First-principles data

| Crystal | Space group | Case | Functional | Remark | Result |
|---|---|---|---|---|---|
| LiSrAlIn2P4 | P-42m | - | DFT (PBEsol) | - | crystallographic density D<sub>x</sub> 3.585 g/cm^3; mean nearest-neighbour (NN) spacing 2.509 angstrom; a-axis lattice constant 6.164 angstrom; lattice parameter c 5.791 angstrom; avg. distance from In to its 4 NNs 2.626 angstrom; avg. distance from Al to its 4 NNs 2.420 angstrom |
| ordered Hg<sub>0.4</sub>Zn<sub>0.6</sub>Se<sub>0.2</sub>Te<sub>0.8</sub> | Imm2 | (010) surface, 4.3-Å-thick slab | DFT-LDA | - | surface energy γ 0.31 J m-2 |
| InSc<sub>2</sub>YN<sub>4</sub> | I-4m2 | - | DFT (PBEsol) | - | a-axis lattice constant 4.626 angstrom; lattice parameter c 9.233 angstrom |
| ordered W<sub>0.5</sub>Mo<sub>0.5</sub>Te<sub>2</sub> | Cm | two-dimensional (2D) nanosheet, N = 2 layers | PBE+D3(BJ) | doubtful | valence band maximum below the vacuum level 4.70 eV |